RuMoN2 [P3m1] by DFT-r2SCAN → density of electronic states g(E) within roughly 0.2 eV on either side of the Fermi level 0.569 states/eV per atom
RuMo [P-6m2] by DFT-PBE → density of electronic states g(E) within roughly 0.2 eV on either side of the Fermi level 0.922 states/eV per atom, Fermi-surface average of v_F 4.980 10⁵ m/s
SnNiSrH [P4/nmm], biaxially strained by +2.4% in the (100) plane by vdW-DF2 → density of electronic states g(E) within roughly 0.2 eV on either side of the Fermi level 0.344 states/eV per atom
hcp osmium, under 7.5 GPa pressure by DFT-PBEsol → density of electronic states g(E) within roughly 0.2 eV on either side of the Fermi level 0.576 states/eV per atom, Fermi-surface average of v_F 8.144 10⁵ m/s, melting point 3587 K; vs experiment: Os (P63/mmc) at ambient pressure: melting point = 3045 °C, or 3318 K (approximate)
TaSc [P4/mmm] by DFT-PBE → density of electronic states g(E) within roughly 0.2 eV on either side of the Fermi level 1.306 states/eV per atom
Nb4TaN5 [R-3m] by DFT-PBEsol → density of electronic states g(E) within roughly 0.2 eV on either side of the Fermi level 0.451 states/eV per atom
TiZrCN [P4/mmm], -1.5% uniaxial strain along [100] by revTPSS → density of electronic states g(E) within roughly 0.2 eV on either side of the Fermi level 0.321 states/eV per atom, Fermi-surface average of v_F 6.291 10⁵ m/s, E_strained − E_unstrained 3.574 meV atom⁻¹, longitudinal stress in uniaxial tension (+) or compression (−) -6.313 GPa
BiAuSe2 [P3m1], under 4 GPa pressure by DFT-PBE → density of electronic states g(E) within roughly 0.2 eV on either side of the Fermi level 0.193 states/eV per atom
ordered Ta0.5Nb0.5Co2 [F-43m], uniaxial ε_[001] = +2%, ε_⊥ = 0 by DFT-PBEsol → density of electronic states g(E) within roughly 0.2 eV on either side of the Fermi level 1.526 states/eV per atom, spin polarization near the Fermi level -10.66 %, largest single-site spin moment (m_max) 0.248 μB, E_strained − E_unstrained 5.666 meV atom⁻¹, longitudinal stress in uniaxial tension (+) or compression (−) 7.627 GPa
ZnCuH2 [P4/mmm] by DFT (LDA) → density of electronic states g(E) within roughly 0.2 eV on either side of the Fermi level 0.237 states/eV per atom, Fermi-surface average of v_F 9.282 10⁵ m/s
TiWZr2Si4 [Pm], uniaxially strained by -2.4% along [100] by DFT (LDA) → density of electronic states g(E) within roughly 0.2 eV on either side of the Fermi level 0.557 states/eV per atom, E_strained − E_unstrained 8.628 meV atom⁻¹, longitudinal stress in uniaxial tension (+) or compression (−) -7.295 GPa
NiPdGe2 [P21/m], uniaxially strained by -1.5% along [010] by DFT-PBE → density of electronic states g(E) within roughly 0.2 eV on either side of the Fermi level 0.351 states/eV per atom